r2SCAN+U shifted to the HSE06 gap run on Cr1 F6 Pb1 Rb1 [#143] finished: energy at which direct absorption first reaches 1 per micrometre = 5.57 eV, calculated absorption threshold measured from the band-gap energy = 0.11 eV, energy at which direct absorption first reaches 10 per micrometre = 7.88 eV, α at 589 nm (direct transitions only) = 0.00 per μm, theoretical maximum power conversion efficiency of a 0.5 μm thick solar cell from direct absorption = 0.0 %
DFT (r2SCAN) run on LaRhPtIn [P-3m1] finished: La-5d N(E_F) per eV per La atom = 0.62, La-4f N(E_F) per eV per La atom = 0.053, Rh-4d N(E_F) per eV per Rh atom = 0.42, Pt-5d N(E_F) per eV per Pt atom = 0.17, In-5s N(E_F) per eV per In atom = 0.052, In-5p N(E_F) per eV per In atom = 0.46
r2SCAN+U run on Ba2 Co4 O11 Tb2 [#3] finished: spin polarisation of the current = 5 %
DFT (r2SCAN) run on Ba1 O4 U1 [#57] finished: K_0 = 100 GPa
DFT (r2SCAN) run on As3 Ni2 Sr3 [#63] finished: Bader partial charge averaged over Sr sites = 1.37 e, Bader partial charge averaged over Ni sites = -0.35 e, Bader partial charge averaged over As sites = -1.14 e
r2SCAN+rVV10 shifted to the HSE06 gap run on CsSiTe3 [Cc] finished: n_∞ = 2.71, ε_inf = 7.37, real part of the complex refractive index at 589 nm = 3.45, long-wavelength birefringence = 0.513, optical anisotropy Δn (589 nm) = 1.253, energy at which direct absorption first reaches 1 per micrometre = 1.91 eV
r2SCAN+rVV10 run on C14H11GdN2O11 [P-1] finished: stiffness coefficient c45 = 0.6 GPa, stiffness coefficient c46 = -6.7 GPa, stiffness coefficient c56 = 0.1 GPa
hybrid DFT (HSE06) run on LaMnN3 [C2/m] finished: calculated E_g^dir = 2.20 eV
DFT (r2SCAN) run on Cu1 F4 Na1 [#14] finished: unsigned quadrupole coupling constant (QCC) of Cu = 132 MHz, highest ν_NQR(Cu) = 66.0 MHz
r2SCAN + SOC run on Na2 Se6 Y2 Zr1 [#12] finished: E_g (r2SCAN+SOC) = 1.54 eV
r2SCAN+rVV10 run on K5HCl4 [Immm] finished: energy above the convex hull = 11 meV/atom, energy of cohesion = 3.10 eV per atom, ρ = 1.93 g/cm³
DFT (r2SCAN) run on KTlF2 [P21/m] finished: effective mass of holes in the a direction = 0.55 m0, m_h* along b = 0.99 m0, m_h* along c = 2.2 m0